Calculated properties

[DFT-PBEsol] RhPt2Pd8 (space group C2/m), (001) surface, 5.9 Å film: specific surface energy = 2.22 J m-2